Simulation summary

Compound; Space group; Case; Method; Remark; Result
BaPtZn; P63/mmc; -; rev-vdW-DF2; doubtful; DOS near E_F (about ±0.4 eV) 0.399 states/eV per atom
LuFe₄Ge₂(100) slab; No. 136; slab thickness = 7.0 Å; HSE12; -; magnetization M 1.7 μ_B/atom
InAl₂NP₂(100) slab; No. 119; slab thickness = 3.7 Å; hybrid DFT (HSE06); -; computed E_g 1.7 eV
La₂AgF₈(010) slab; No. 12; slab thickness = 11.3 Å; r2SCAN+SOC; -; work function φ 6.3 eV